Simulation summary

When Y3ZnSn3 in C2/m is calculated with r2SCAN, the formation energy is -0.7 eV per atom.